| Crystal | Case | Theory | Remark | Binding energy E_b of the iridium 4f7/2 level with respect to the Fermi energy after calibration to one experimental line [eV] | Ir 4f7/2 chemical shift referenced to the substrate's own Ir 4f7/2 line [eV] |
|---|---|---|---|---|---|
| bare Ir(111) | surface Ir atom (bonded to 9 Ir, and to C of the adsorbate; 0.1 Å above the adsorbate-free surface's top heavy atom; one of 3 alike) beside intact adsorbed Pt(MeCp)Me3, coverage 0.98 per nm² | RPBE ΔSCF on r2SCAN+rVV10 geometries | its lab check passed, but had no case like this | 60.50 | -0.31 |